First-principles data

An O atom (neighbours Zn at 2.03 Å (which has 4 O), In at 2.16 Å (5 O), In at 2.17 Å (6 O), In at 2.31 Å (5 O)) in amorphous InGaZnO4 (cooled at 3 K/ps) (defect-free, quenched sample 7, 1 eV broadening, energy scale calibrated to ZnO's measured peak) was studied in r2SCAN with half a core hole (remark: such values missed their lab check; a learned potential made the glass), where its onset of the O K-edge absorption (where the cross-section reaches 0.25 Mb) equals 531.71 eV, its centroid of the O K-edge absorption (over 528 to 548 eV) equals 538.27 eV and its peak energy of the O K-edge absorption (the only peak) equals 534.5 eV.
Within r2SCAN with a full core hole, an O atom (neighbours Ga at 1.83 Å (which has 4 O), Ga at 1.84 Å (4 O), Zn at 2.35 Å (5 O), In at 2.37 Å (6 O)) in a-In–Ga–Zn–O with cation ratio In:Ga:Zn = 2:3:1 (pristine structure from quench run 1, 1 eV line broadening, absolute energy scale set by the measured peak of ZnO) (remark: such values missed their lab check; a learned potential made the glass) is found to have an onset of the O K-edge absorption (where the cross-section reaches 0.25 Mb) of 532.66 eV, a centroid of the O K-edge absorption (over 528 to 548 eV) of 538.50 eV, a peak energy of the O K-edge absorption (1st of 3 peaks) of 534.8 eV, a peak energy of the O K-edge absorption (2nd of 3 peaks) of 538.0 eV and a peak energy of the O K-edge absorption (3rd of 3 peaks) of 540.4 eV.
An O atom (neighbours Ga at 1.88 Å (which has 4 O), Ga at 1.90 Å (5 O), Ga at 1.91 Å (4 O); 2.16 Å from the defect) at an O vacancy (charge +2; the missing O was bonded to 2 Ga and 1 Zn; nearest metals Ga at 2.1 Å, Ga at 2.5 Å, Zn at 2.6 Å, Ga at 2.9 Å and Ga at 3.3 Å) in amorphous ternary oxide containing gallium and zinc in a mole ratio of 5 to 1 (broadening of 1 eV, energy axis shifted so the ZnO peak matches experiment) was studied in r2SCAN with a full core hole (remark: such values missed their lab check; a learned potential made the glass; includes a lasting rearrangement of the glass), where its onset of the O K-edge absorption (where the cross-section reaches 0.25 Mb) equals 533.18 eV, its centroid of the O K-edge absorption (over 528 to 548 eV) equals 538.41 eV, its peak energy of the O K-edge absorption (1st of 2 peaks) equals 534.9 eV and its peak energy of the O K-edge absorption (2nd of 2 peaks) equals 537.6 eV.
An O atom (neighbours Ga at 1.82 Å (which has 4 O), Ga at 1.85 Å (4 O), In at 2.16 Å (6 O); 3.89 Å from the defect) at an O vacancy (charge +2; the missing O was bonded to 1 In and 2 Ga; nearest metals Ga at 2.1 Å, Ga at 2.2 Å, In at 2.9 Å, In at 3.3 Å and Ga at 3.4 Å) in amorphous ternary oxide containing indium and gallium in a mole ratio of 1 to 2 (broadening of 1 eV, energy axis shifted so the ZnO peak matches experiment) was studied in r2SCAN with a full core hole (remark: such values missed their lab check; a learned potential made the glass), where its onset of the O K-edge absorption (where the cross-section reaches 0.25 Mb) equals 532.56 eV, its centroid of the O K-edge absorption (over 528 to 548 eV) equals 538.72 eV, its peak energy of the O K-edge absorption (1st of 4 peaks) equals 534.3 eV, its peak energy of the O K-edge absorption (2nd of 4 peaks) equals 536.6 eV, its peak energy of the O K-edge absorption (3rd of 4 peaks) equals 539.1 eV and its peak energy of the O K-edge absorption (4th of 4 peaks) equals 540.7 eV.